Calculated properties

| compound | case | theory | remark | ΔφBn on switching P from pointing toward the electrode to pointing away from it [eV] |
|---|---|---|---|---|
| a shorted capacitor of polar (Pca21) Hf0.5Zr0.5O2 (001) between Ta(110) electrodes | 8 cation planes thick, ordered alloy, bcc Ta strained to fit the film, abrupt single-domain model, polarization counted from cubic fluorite | PBEsol on r²SCAN+rVV10 geometries | the same calculation in r2SCAN+rVV10 missed its lab check; includes any change in the interface's bonding | -0.31 |
| short-circuited Mo(111)/Hf0.5Zr0.5O2(111)/Mo(111) capacitor with the film in the ferroelectric Pca2_1 phase | monodomain ferroelectric 6 cation layers thick, bcc Mo strained to be commensurate with it, ordered cation sublattice, sharp interfaces, zero of polarization at cubic fluorite | LDA on r²SCAN+rVV10 geometries | the same calculation in r2SCAN+rVV10 missed its lab check; the electrode is strained by up to 7.2%; includes any change in the interface's bonding | -0.23 |
| shorted Al0.67Sc0.33N thin-film capacitor (wurtzite structure, (0001) orientation) with ZrB2(0001) electrodes terminated by zirconium | 8 cation layers thick, ordered alloy with zigzag minority-cation chains, AlB2-type ZrB2 strained to match the film, abrupt interfaces, single domain | LDA on r²SCAN+rVV10 geometries | the same calculation in r2SCAN+rVV10 missed its lab check; carriers spilled into the film in r2SCAN+rVV10, so barriers and fields reflect a pinned band edge, not the interface; includes any change in the interface's bonding | -1.28 |
| a shorted capacitor of tetragonal (P4mm) PbTiO3 (001) between Pt(001) electrodes | 16 cation planes thick, ending in TiO2 below and PbO above, fcc Pt strained to fit the film, abrupt single-domain model, at the top electrode | TASK on r²SCAN+rVV10 geometries | the same calculation in r2SCAN+rVV10 missed its lab check; a band edge is near the Fermi level in r2SCAN+rVV10, so carriers may spill into the film; includes any change in the interface's bonding | 0.32 |
| short-circuited V(001)/PbTiO3(001)/V(001) capacitor with a tetragonal P4mm film | 16 cation planes thick, ending in TiO2 below and PbO above, bcc V strained to fit the film, abrupt single-domain model, at the bottom electrode | PBEsol on r²SCAN+rVV10 geometries | the same calculation in r2SCAN+rVV10 missed its lab check; the electrode is strained by up to 7.9%; carriers spilled into the film in r2SCAN+rVV10, so barriers and fields reflect a pinned band edge, not the interface; sensitive to the k-mesh; includes any change in the interface's bonding | 0.25 |
| short-circuited TiN(111)/GaN(0001)/TiN(111) capacitor with a wurtzite film and Ti-terminated electrodes | 8 cation layers, mismatch taken up by straining the rock-salt TiN, abrupt interfaces, no domain walls | LDA on r²SCAN+rVV10 geometries | the same calculation in r2SCAN+rVV10 missed its lab check; the electrode is strained by up to 6.6%; carriers spilled into the film in r2SCAN+rVV10, so barriers and fields reflect a pinned band edge, not the interface; includes any change in the interface's bonding | -0.58 |
| a shorted capacitor of polar (Pca21) Hf0.5Zr0.5O2 (001) between Al(110) electrodes | 8 cation planes thick, ordered alloy, fcc Al strained to fit the film, abrupt single-domain model, polarization counted from cubic fluorite | PBEsol with a finer k-mesh on r²SCAN+rVV10 geometries | the same calculation in r2SCAN+rVV10 missed its lab check; the electrode is strained by up to 6.9%; an electrode reconstructed; includes any change in the interface's bonding | -0.31 |
| a shorted capacitor of wurtzite GaN (0001) between Si-ended CoSi2(111) electrodes | 8 cation planes thick, fluorite-type CoSi2 strained to fit the film, abrupt single-domain model | RPBE on r²SCAN+rVV10 geometries | the same calculation in r2SCAN+rVV10 missed its lab check; an electrode reconstructed; a band edge is near the Fermi level in r2SCAN+rVV10, so carriers may spill into the film; includes any change in the interface's bonding | -0.84 |